{"formula": "triclinic Bi2AgTe4", "sg": "P1", "xc": "r2SCAN+rVV10", "calculated band gap Eg [eV]": 0.00}
{"formula": "triclinic Ga2CoO5", "sg": "P-1", "xc": "r2SCAN+U", "calculated band gap Eg [eV]": 1.37}
{"formula": "orthorhombic Ga3Pd4Co", "sg": "Pbam", "xc": "r2SCAN", "calculated band gap Eg [eV]": 0.00}
{"formula": "monoclinic IrRuSe4", "sg": "P2_1/m", "xc": "r2SCAN+rVV10", "calculated band gap Eg [eV]": 0.00}
{"formula": "rhombohedral SnGe3Te4", "sg": "R3m", "xc": "r2SCAN+rVV10", "calculated band gap Eg [eV]": 0.10}
{"formula": "monoclinic Si2B2O7", "sg": "C2/m", "xc": "HSE06", "calculated band gap Eg [eV]": 7.01}
{"formula": "orthorhombic CuRbS", "sg": "Cmcm", "xc": "HSE06", "calculated band gap Eg [eV]": 2.68}
{"formula": "tetragonal InPt4Cs5", "sg": "I-4", "xc": "HSE06", "calculated band gap Eg [eV]": 0.74}
{"formula": "monoclinic Zr2Ge3", "sg": "C2/c", "xc": "r2SCAN", "calculated band gap Eg [eV]": 0.00}
{"formula": "monoclinic BaGe2NbN5", "sg": "P2_1", "xc": "r2SCAN", "calculated band gap Eg [eV]": 2.37}
{"formula": "rhombohedral ScY3P4", "sg": "R3m", "xc": "HSE06", "calculated band gap Eg [eV]": 0.07}
{"formula": "SrNiHf2O6", "sg": "P212121", "xc": "r2SCAN+U", "calculated band gap Eg [eV]": 3.84}
{"formula": "monoclinic Al3ScB4O12", "sg": "C2", "xc": "DD-RSH-CAM", "calculated band gap Eg [eV]": 9.24}
{"formula": "2H-WS2", "sg": "P6_3/mmc", "measured": "band gap 1.35 eV (2H, bulk)", "xc": "DD-r2SCANH with spin-orbit coupling", "calculated band gap Eg [eV]": 1.52}
{"formula": "monoclinic Fe3BaKO6", "sg": "P2_1", "xc": "r2SCAN+U", "calculated band gap Eg [eV]": 2.92}
{"formula": "NdTm4OsTe4", "sg": "Cm", "xc": "r2SCAN+rVV10", "remark": "4f levels left out", "calculated band gap Eg [eV]": 0.00}